{"formula": "rhombohedral AgCuBr2", "sg": "R3m, rhombohedral", "xc": "PET-MAD-S 1.6 (machine-learned potential)", "remark": "without LO-TO splitting", "highest optical phonon frequency at Γ [cm-1]": 172}
{"formula": "rhombohedral ordered PbS0.8Te0.2", "sg": "R-3m, rhombohedral", "xc": "PET-OMat-S (machine-learned potential)", "remark": "without LO-TO splitting", "highest optical phonon frequency at Γ [cm-1]": 221}
{"formula": "monoclinic Ti3NbCN3", "sg": "Cm, monoclinic", "xc": "GGA-PBEsol", "remark": "without LO-TO splitting", "highest optical phonon frequency at Γ [cm-1]": 686}
{"formula": "monoclinic ordered Sb2S1.5Se1.5", "sg": "Pm, monoclinic", "xc": "PET-MAD-S 1.6+D3(BJ) (machine-learned potential)", "remark": "without LO-TO splitting", "highest optical phonon frequency at Γ [cm-1]": 317}
{"formula": "rhombohedral Cs2TiCl3Br3", "sg": "R3m, rhombohedral", "xc": "GGA-PBEsol", "remark": "without LO-TO splitting", "highest optical phonon frequency at Γ [cm-1]": 319}
{"formula": "MnFeTe2", "sg": "P-4m2", "xc": "LDA", "remark": "without LO-TO splitting", "highest optical phonon frequency at Γ [cm-1]": 295}
{"formula": "BeCoNiGe", "sg": "F-43m", "xc": "MACE-MPA-0 (machine-learned potential)", "remark": "without LO-TO splitting", "highest optical phonon frequency at Γ [cm-1]": 322}
{"formula": "monoclinic Sb6SSe4Te4", "sg": "Cm, monoclinic", "xc": "PET-MAD-S 1.6+D3(BJ) (machine-learned potential)", "remark": "without LO-TO splitting", "highest optical phonon frequency at Γ [cm-1]": 194}